First-principles data

harmonic transition-state theory on optB88-vdW//rev-vdW-DF2 gives the dissociation of adsorbed NH into adsorbed H and N on Al-terminated θ-CuAl$_{2}$(001) (remark: the same calculation in rev-vdW-DF2 missed its lab check on barriers) a log₁₀ of the forward rate constant k$_{f}$ (s⁻¹) at 200 °C of -3.6, a log₁₀ of the forward rate constant k$_{f}$ (s⁻¹) at 300 °C of -0.7, a log₁₀ of the forward rate constant k$_{f}$ (s⁻¹) at 400 °C of 1.4 and a log10 of the backward rate constant in site⁻¹ s⁻¹ at 300 °C and unit coverages of 2.2.
harmonic transition-state theory on r2SCAN+rVV10//rev-vdW-DF2 predicts that the surface reaction Al(CH$_{3}$)$_{3}$F(ads) + MoF$_{5}$(ads) → Al(CH$_{3}$)$_{2}$F(ads) + Mo(CH$_{3}$)F$_{5}$(ads) on Mo(321) (remark: the same calculation in rev-vdW-DF2 missed its lab check on barriers; a bond is so stretched that an adsorbate may be little more than its pieces; the barrier may be far too high, as the path may not begin at the reactant's lowest pose; only an estimate, as no saddle converged) has a log10 k$_{fwd}$ (s⁻¹ per site, unit coverages) at 200 °C of 1.3, a log10 k$_{fwd}$ (s⁻¹ per site, unit coverages) at 300 °C of 3.3 and a log10 k$_{fwd}$ (s⁻¹ per site, unit coverages) at 400 °C of 4.7.